DFT results

r²SCAN+rVV10 gives the H-covered 4H-SiC(000-1) face (H:C = 1:1 in the top layer) after 12.2 H per nm² are replaced by Cl (lateral cell area of 0.98 nm²) (remark: a rebuilt layer, which a real surface needn't reach; from a provisional projection; on the hexagonally stacked one of this polytype's two terraces) a bond-averaged Cl-Si ICOHP for added Cl atoms with Si coordination number 1 of -8.11 eV and a mean ICOBI per Cl–Si bond, added Cl with 1 Si neighbors of 0.93.